DFT results

At the r²SCAN + transition-state theory level, interstitial hydrogen in amorphous indium gallium zinc oxide (In:Ga:Zn = 4:2:3) (168-atom sample no. 5) (remark: a learned potential made the glass; the activation energy is too high, to judge by measurements) shows an Ea(D) of the defect (q = +1, 100–400 °C) of 1.48 eV and a log10 of the Arrhenius prefactor of the diffusivity in cm²/s for charge +1 between 100 and 400 °C of 0.0. At the a mean-field microkinetic model on optB88-vdW//rev-vdW-DF2 (worse than guessing on published processes) level, NiAl thermal ALD on Al/Ni-terminated NiAl(110) using CpNi(NO) followed by Al(CH3)3 (doses: 10 Pa for 2 s then 100 Pa for 10 s, with 5 s purges) (remark: this model missed its lab check; the model has no sink for the precursor's carbon, so any that stays limits growth; no growth of NiAl, with solid C favoured; that may be false, as this functional puts deposition too far uphill) shows a net Al deposition per ALD cycle at 100 °C of 0.00 atoms/nm², a net Ni deposition per ALD cycle at 100 °C of 0.00 atoms/nm², a net Al deposition per ALD cycle at 200 °C of 0.00 atoms/nm² and a net Ni deposition per ALD cycle at 200 °C of 0.00 atoms/nm². At the scalar-relativistic r²SCAN level, a two-atom system of uncharged Tc and Rh in free space (lowest electronic state found, relative to the separate atoms) (remark: not checked against measurements; r2SCAN's free Tc atom has a configuration that isn't the lowest in CCSD(T)) shows an energy relative to the separated atoms at R = 1 Å of 185.9 eV, an energy relative to the separated atoms at R = 1.1 Å of 111.2 eV, an energy relative to the separated atoms at R = 1.2 Å of 65.99 eV, an energy relative to the separated atoms at R = 1.3 Å of 38.34 eV, an energy relative to the separated atoms at R = 1.4 Å of 21.36 eV and an energy relative to the separated atoms at R = 1.5 Å of 11.12 eV. According to harmonic transition-state theory on optB88-vdW//rev-vdW-DF2, the reaction hfac* → CF3CCHC(CF3)O* + O* on Al-terminated θ-CuAl2(001) (hfac: hexafluoroacetylacetonate) (remark: the same calculation in rev-vdW-DF2 missed its lab check on barriers; the surface itself rearranges) has a log10 of the forward rate coefficient in s⁻¹ at 200 °C of 11.3, a log10 of the forward rate coefficient in s⁻¹ at 300 °C of 11.6, a log10 of the forward rate coefficient in s⁻¹ at 400 °C of 11.9 and a log10 of the reverse rate constant in s⁻¹ at 300 °C, per site at unit coverages of -0.5. At the r²SCAN-D4/SMD//B3LYP-D4 with no outer waters level, the conversion of singlet octahedral [Sn(OH)5(H2O)]⁻ to singlet trigonal bipyramidal [Sn(OH)5]⁻ in aqueous solution (balanced by liquid water) (remark: not checked against measurements) shows a standard-state Gibbs free energy change (25 °C) of 0.2 kJ mol⁻¹. According to scalar-relativistic LDA, a two-atom system of uncharged N and Ti in free space (lowest electronic state found, head-on collision, by centre-of-mass energy) (remark: not checked against measurements) has a r_min at 1000 eV of 0.3435 Å and a r_min at 3000 eV of 0.2114 Å. At the PBEsol + dilute-defect thermodynamics level, a missing Mo atom in MoSi2 in I4/mmm (remark: not checked against measurements) shows a low-temperature effective formation energy at exact stoichiometry of 2.43 eV. At the HSE06 on r²SCAN geometries level, a Ga atom (bonded to 4 O at 1.82 to 1.88 Å) (the lower in coupling of 2 such) in amorphous Ga-Zn mixed oxide with a molar Ga-to-Zn ratio of 1:2 (defect-free, quenched sample 2) (remark: such values missed their lab check; a learned potential made the glass) shows a C_Q(⁷¹Ga) of 7.9 MHz. According to r²SCAN+rVV10, a single Co adatom on freestanding graphene with a four-atom hole (one C and its three neighbours) passivated by one H per rim atom (6 rim atoms) (remark: not checked against measurements; leaving the opening costs more) has an energy barrier for passing through the monolayer from the landing site of 0.83 eV. According to HSE06 on r²SCAN+rVV10 geometries, AlN, layered hexagonal, buckling suppressed by constraint, La dopant on 25% of cation sites (stress-free, one quasi-random Al36La12N48 cell) (remark: this method missed its lab check) has a theoretical bandgap (counting any defect levels) of 2.34 eV. At the ωB97M-V//ωB97X-D3(BJ) level, gaseous ZnF(acac) (name: (acetylacetonato)fluorozinc) shows a weight of C-centered 2p orbitals in the relaxed anion's excess-electron orbital of 63 %, a weight of O-centered 2p orbitals in the relaxed anion's excess-electron orbital of 23 %, a weight of H-centered 1s orbitals in the relaxed anion's excess-electron orbital of 9 %, an excess-electron MO fraction outside the free atoms' occupied AO shells (optimized anion) of 5 % and an RMS radius of the excess-electron orbital in the relaxed anion of 2.1 Å. At the HSE level, a Pt-for-Si substitution in 3C-SiC shows a r_min(Pt–C), charge state q = -1 of 2.07 Å and a magnitude of the Pt displacement from its lattice site for defect charge -1 of 0.01 Å. At the scalar-relativistic MP2 level, a two-atom system of uncharged I and Ta in free space (lowest electronic state found, relative to the separate atoms) (remark: not checked against measurements; lacks spin-orbit coupling, which matters here; less sure, as one determinant describes the pair poorly) shows an energy relative to the separated atoms at R = 2 Å of 1.555 eV and an energy relative to the separated atoms at R = 2.4 Å of -2.907 eV. According to r²SCAN, a Zn atom (bonded to 4 O; 3.64 Å from the defect) at an O vacancy (charge +2; the missing O was bonded to 1 In, 1 Ga and 1 Zn; nearest metals Zn at 2.1 Å, Ga at 2.7 Å, In at 2.9 Å, Zn at 3.4 Å and Ga at 3.5 Å) in amorphous multicomponent oxide with In, Ga and Zn cations in a mole ratio of 1:2:1 (remark: not checked against measurements; a learned potential made the glass; includes a lasting rearrangement of the glass; without the cell's charged background, about 0.2 eV higher per unit of positive charge; with the core hole its sign may differ) has an initial-state Zn 1s core-level shift (CLS) from the mean Zn binding energy in the defect-free film of 0.47 eV and an initial-state contribution to the Zn 1s binding energy shift, referenced to the same atom with no defect present of 0.12 eV. At the HSE06+D3(BJ) level, an O dangling bond (backed by two Hf) near the interface of amorphous HfO2 on monolayer MoS2 (1.2 Å into the amorphous HfO2 from interface 1, Fermi level at the VBM of monolayer MoS2, against H2 molecules) (remark: one site in one model; not checked against measurements) shows an E_form(q = +1) with respect to the H-passivated site of 2.49 eV, an E_form(q = 0) with respect to the H-passivated site of 3.01 eV and an E_form(q = -1) with respect to the H-passivated site of 3.07 eV. According to rev-vdW-DF2, cyclo[CH2CH2CHCHCH] adsorbed on RuSi(110) (CsCl structure) with mixed Ru/Si termination (remark: this method missed its lab check) has a formation energy relative to CH4(g) and H2(g) of 4.37 eV. According to GGA-PBEsol, polar orthorhombic (Pca21) ZrO2 with Ba on 3.12% of the cation sites and compensating vacancies on 1.56% of the O sites ((111) film at 0% biaxial strain, one quasi-random Zr31BaO63 cell) (remark: not checked against measurements) has a lattice parameter a of 5.276 Å, a cell parameter b of 5.053 Å and a unit-cell parameter c of 5.094 Å. At the ωB97X-D3(BJ) level, gaseous ZrCp2Cl⁻ (singlet, anion of: chlorobis(cyclopentadienyl)zirconium) (remark: a ground state's spin is unsure) shows a Hirshfeld charge on Zr of 0.24 e, a Hirshfeld fragment charge of each Cp of -0.43 e and a Hirshfeld charge on Cl of -0.38 e. According to CCSD(T)//ωB97X-D3(BJ), the gas-phase dissociative ionization e⁻ + SiEt2Cl2 → SiEt2Cl + Cl⁺ + 2 e⁻ (remark: not checked against measurements) has a thermodynamic threshold (T = 0 K) of 17.85 eV. At the r²SCAN+rVV10 level, the reaction O-H* + Ru(EtCp)2 → O-Ru(EtCp)* + EtCpH (Ru(EtCp)2 = bis(ethylcyclopentadienyl)ruthenium) at a full inhibitor layer of hexamethyldisilazane (bound by SiMe3(NHSiMe3) + H* → SiC3H9* + SiC3H11N; 2.8 per nm²) on amorphous SiO2 with 4.1 OH per 100 Å² of surface (1.45 nm² cell) (remark: not checked against measurements; from a constrained structure, not a true saddle; one patch of a glass that a learned potential made; the slab has a lower form) shows a transition-state energy referenced to the reactants at infinite separation of 4.93 eV and a transition-state energy relative to the adsorbed state of 5.54 eV. According to HSE, a F–F defect pair (F_O–F_i) in cubic In2O3 (charge +1, spin 1/2, about C1 symmetry, nucleus: F with 3 In at 2.16 to 2.31 Å, 1 O at 2.39 Å and 1 F at 2.41 Å, part of the defect, 2.39 Å from the atom with the most spin) (remark: in a test radical the isotropic part was over 25% off the all-electron value) has an a_iso(¹⁹F) of 27.0 MHz and an axial component b of the fluorine-19 hyperfine interaction (A∥ = a_iso + 2b) of 66.9 MHz. According to r²SCAN + Landauer transport, Cl at the Σ7 (111) twist grain boundary in fcc Cu (substituting for Cu, 2.58 solute atoms per nm²) (remark: this method missed its lab check on pure metals' clean boundaries; the solute changed the boundary's structure; may not be converged) has a RA_doped − RA_clean of 0.332 fΩ m², a specific resistance of 0.436 fΩ m², a 1 − T̄ (T̄ = mean electron transmission probability) of 32.7 % and a specific Landauer conductance (per unit area) of 0.7498 ×10¹⁵ S/m². According to r²SCAN, monoclinic (P21/c) Hf0.5Zr0.5O2 with Gd on 6.25% of the cation sites and compensating vacancies on 1.56% of the O sites (clamped to the polar phase's (001) plane at +3% biaxial strain, in its own lowest orientation, one quasi-random Hf15Zr15Gd2O63 cell) (remark: not checked against measurements) has a mean strain-clamped static permittivity, electronic plus ionic of 19.2, a clamped out-of-plane static permittivity, with the long and twofold axes both in the film plane of 20.8, a mean high-frequency relative permittivity of 4.61, a lowest principal static κ at fixed strain of 16.8, an intermediate principal value of the clamped static dielectric tensor of 20.1 and a largest principal static dielectric constant at fixed strain of 20.9. At the HSE level, an As atom (bonded to 2 Al at 2.48 Å and 2 In at 2.62 Å; 8.1 Å into the In0.5Al0.5As from the interface) in a stack of pseudomorphic In0.5Al0.5As on In0.5Ga0.5As(001) (remark: one small model of the interface; the alloy is an ordered stand-in) shows a ground-state IAO charge of As of -0.30 e. At the ωB97M-V//r²SCAN+rVV10 level, the reaction SiH4(g) + Cl* → H* + SiH3Cl(g) (exchange with a surface group; the two bonds swap partners) at a surface Ge atom next to Si on Cl-terminated Si(001)-(2×1) (2.36 nm² cell) (remark: not checked against measurements) shows a ΔE_ads before reaction (negative if bound) of -0.16 eV. At the HSE06 ΔSCF on r²SCAN+rVV10 geometries level, a C atom (bonded to 3 H and C; one of 2 alike) of gaseous 2,3-dimethyl-1,3-butadiene (dmbd) (isolated molecule) shows a C 1s binding energy (referenced to the vacuum level, calibrated to one measured line) of 290.63 eV and a C 1s binding energy shift relative to C bonded to 4 H in gas-phase CH4 of -0.21 eV. At the r²SCAN+SOC level, β-Ta2N (r2SCAN structure) shows an average Fermi velocity of 5.11 ×10⁵ m/s. At the HSE06 on r²SCAN+rVV10 geometries level, polar orthorhombic (Pca21) ZrO2 with Y on 6.25% of the cation sites and compensating vacancies on 1.56% of the O sites (clamped to the polar phase's (001) plane at -2% biaxial strain, in its own lowest orientation, one quasi-random Zr30Y2O63 cell) (remark: not checked against measurements) shows a theoretical bandgap (counting any defect levels) of 4.87 eV. According to DD-RSH-CAM, a Hf-for-B substitution in c-BN has a r_min(Hf–N), charge state q = +1 of 1.89 Å, a magnitude of the Hf displacement from its lattice site for defect charge +1 of 0.03 Å, a r_min(Hf–N), charge state q = 0 of 1.88 Å and a magnitude of the Hf displacement from its lattice site for defect charge 0 of 0.19 Å. At the PW6B95-D3(BJ)//ωB97X-D3(BJ) level, the gas-phase abstraction HfF4 + H → HfF3 + HF (remark: the same calculation in ωB97M-V missed its lab check on transition metals' reaction enthalpies; strong spin-orbit coupling is left out) shows a reaction enthalpy ΔHr (298 K) of 94.7 kJ mol⁻¹. At the ωB97M-V/SMD//B3LYP-D4 level, Si-O bond breaking by acid hydrolysis (H3O⁺, aqueous) in the Si(OH)2F-OSi(OH)3 cluster model of SiO2 (3 further explicit waters, etchant at 1 mol/L, associative path) (remark: this method missed its lab check; probably too high, as the hydronium must stay beside the bond) shows an electronic energy change on forming the reactant complex from the isolated reactants of -55.4 kJ mol⁻¹, an electronic energy change from the separated reactants to the first transition state (forming the Si-O bond) of -23.0 kJ mol⁻¹, an electronic energy of intermediate 1 (adduct) referenced to the infinitely separated reactants of -36.3 kJ mol⁻¹, an electronic energy ΔE of the second TS (transfer of H) measured from the separated reactants of -7.8 kJ mol⁻¹, an electronic energy of the second intermediate (adduct) relative to the isolated reactants of -10.7 kJ mol⁻¹ and an electronic energy of TS3 (H transfer) relative to the separated reactants of -5.0 kJ mol⁻¹. According to ωB97M-V/C-PCM//B3LYP-D4, the aqueous cleavage of the Si-C bond of Si(OH)3-CH2OH (a cluster model of a low-k film, as made or after a plasma) by F⁻ (3 further explicit waters, etchant at 1 mol/L, associative path) (remark: this method missed its lab check; the change with temperature is unreliable) has a base-10 logarithm of the per-bond Eyring rate in s⁻¹ at 80 °C and an etchant concentration of 1 mol L⁻¹ of -7.8.